Computed values

When Al₄SnGeTe₂ in I4̄ is calculated with LMBJ (remark: doubtful), the electron band mass is 0.22 mₑ. When SnGe3Se2Te2 in R3m (-2.25% uniaxial strain along [1-100], other dimensions held) is calculated with rev-vdW-DF2 (remark: doubtful: the gap is so narrow that the bands may be inverted), the electron band mass is 0.25 mₑ. We ran rVV10 on C10H8Cl2CuI2N2 in P-1 (remark: doubtful: the result may have an error that comes from the set-up or the analysis) and found that its electron band mass is 4.58 mₑ. When C₄H₁₁NO₂Se in Pmn2₁ (using the C₄H₁₁NO₂S cell parameters) is calculated with TASK, the electron band mass is 1.20 mₑ. When LaCu₂BiO₂Te₂ in Cm is calculated with DFT (r2SCAN), the electron band mass is 0.26 mₑ. When Al₂SiO₅ in Cmcm (using the Al₂TiO₅ cell parameters) is calculated with DFT-LDA, the electron band mass is 0.38 mₑ. We ran rev-vdW-DF2 on GaAlS₃ in Cmc2₁ and found that its electron band mass is 0.46 mₑ. When La4Cu4O4SSe3 in P4mm (+0.8% uniaxial strain along [110]) is calculated with DFT (r2SCAN), the electron band mass is 0.56 mₑ. When Na₂PtC₆N₆ in P3̄1m is calculated with DFT (r2SCAN), the electron band mass is 3.40 mₑ. We ran HSE06+D3(BJ) on C4H5NO4Te in P-1 (remark: doubtful: it relaxed to a cell whose proportions differ from the given one's by over 8%) and found that its electron band mass is 1.74 mₑ. When ordered Si₀.₅Sn₀.₅ in I4̄ (-0.8% (001) biaxial strain) is calculated with DFT (r2SCAN), the electron band mass is 0.26 mₑ. We ran hybrid DFT (HSE06) on beta-TaNO in P2₁/c (P = 10 GPa) and found that its electron band mass is 0.78 mₑ. We ran AM05 on Ga₂Te₅ in I4/m (sheared by +1.12% between the [001] and [100] axes) (remark: doubtful) and found that its electron band mass is 0.16 mₑ. When C₆H₆BrN in P2₁/m is calculated with HSE06+D3(BJ) (remark: doubtful), the electron band mass is 4.24 mₑ. When ilmenite-type ZnSnO₃ (+0.5% [0001] uniaxial strain) is calculated with DFT (PBEsol), the electron band mass is 0.19 mₑ. We ran DFT (PBEsol) on Li6PO5Br in F-43m (+0.5% biaxial strain in the (001) plane) and found that its electron band mass is 0.54 mₑ. We ran r2SCAN+D3(BJ)+SOC on C₆H₃Cl₃ in C2/c and found that its electron band mass is 3.59 mₑ. We ran LAK on Nb3VS10 in Pm (remark: doubtful) and found that its electron band mass is 1.46 mₑ. We ran DFT (PBEsol) on wolframite InNbO₄ (-1% (001) biaxial strain) and found that its electron band mass is 1.13 mₑ. We ran PBEsol+D3(BJ) on AgIn₄AlSe₈ in P4̄2m and found that its electron band mass is 0.11 mₑ. We ran DFT-LDA on Sr2CdH6 in I4/mmm (remark: doubtful: the gap is so narrow that the bands may be inverted) and found that its electron band mass is 0.41 mₑ. When ScGaO3 in P63/mmc (on the lattice of ScInO3) is calculated with DFT (PBEsol), the electron band mass is 0.24 mₑ. When ZnO in P6₃mc is calculated with DFT (PBEsol), the electron band mass is 0.12 mₑ. When ZnO (wurtzite, P63mc) is measured, the electron mass is 0.27 m_e. We ran DFT (PBEsol) on CdMnTe₂ in Cm and found that its electron band mass is 1.22 mₑ.